Formula	System	Method	Remark	Result
a-SiO2 with an OH site density of 4.1 sites/nm²	reaction O-H* + Ru(EtCp)2 → O-Ru(EtCp)* + EtCpH (Ru(EtCp)2 = bis(ethylcyclopentadienyl)ruthenium) at a full inhibitor layer of phenylphosphonic acid (bound by PhPO3H2 + OH* → PC6H6O3* + H2O; 3.4 per nm²), less one molecule per cell,, 1.45 nm² cell, gas at 10 Pa	transition-state theory on r²SCAN+rVV10	not checked against measurements; from a constrained structure, not a true saddle; one patch of a glass that a learned potential made; the separated products may be too high; the slab has a lower form; with estimated vibrations	log10 of the net rate per site in s⁻¹ at 150 °C, for this reaction in the absence of competing ones -23.8; log10 of the net rate per site in s⁻¹ at 250 °C, for this reaction in the absence of competing ones -19.9; log10 of the net rate per site in s⁻¹ at 350 °C, for this reaction in the absence of competing ones -17.2
a-HfO2 with an OH site density of 6.7 sites/nm²	reaction O-H* + HfCp(OMe)3 → O-Hf(OMe)3* + CpH (HfCp(OMe)3 = (cyclopentadienyl)trimethoxohafnium) at a full inhibitor layer of acetic acid (bound by AcOH + OH* → C2H3O2* + H2O; 6.7 per nm²), less one molecule per cell,, 1.19 nm² cell, gas at 10 Pa	transition-state theory on rev-vdW-DF2//r²SCAN+rVV10	not checked against measurements; a surface atom is drawn up, over an unknown barrier; an unconfirmed saddle; one patch of a glass that a learned potential made; with estimated vibrations	log10 of the net rate per site in s⁻¹ at 150 °C, for this reaction in the absence of competing ones -18.0; log10 of the net rate per site in s⁻¹ at 250 °C, for this reaction in the absence of competing ones -16.0; log10 of the net rate per site in s⁻¹ at 350 °C, for this reaction in the absence of competing ones -14.5
W(110) (clean surface)	reaction SiMe2(tBu)(NMe2) → C8H20NSi* + H* (by C-H scission; SiMe2(tBu)(NMe2) = (tert-butyl)(dimethylamino)dimethylsilane), 1.13 nm² cell, gas at 10 Pa	transition-state theory on rev-vdW-DF2//r²SCAN+rVV10	this method missed its lab check on sticking probabilities; assumes that the H is carried off	log10 of the net rate per site in s⁻¹ at 150 °C, for this reaction in the absence of competing ones 4.1; log10 of the net rate per site in s⁻¹ at 250 °C, for this reaction in the absence of competing ones 3.0; log10 of the net rate per site in s⁻¹ at 350 °C, for this reaction in the absence of competing ones 2.0; log10 of the net rate per site in s⁻¹ at 450 °C, for this reaction in the absence of competing ones 1.3
TiN(100) (clean surface)	reaction Ru(cymene)(chd) → Ru(cymene)* + chd* (Ru(cymene)(chd) = (1,3-cyclohexadiene)(p-cymene)ruthenium) at a full inhibitor layer of acetic acid (bound by AcOH → C2H3O2* + ½ H2; 5.6 per nm²), less one molecule per cell,, 1.78 nm² cell, gas at 10 Pa	transition-state theory on optB88-vdW//r²SCAN+rVV10	not checked against measurements; from a constrained structure, not a true saddle; the final products' energy is unknown; with estimated vibrations	log10 of the net rate per site in s⁻¹ at 150 °C, for this reaction in the absence of competing ones -50.5; log10 of the net rate per site in s⁻¹ at 250 °C, for this reaction in the absence of competing ones -41.3; log10 of the net rate per site in s⁻¹ at 350 °C, for this reaction in the absence of competing ones -35.0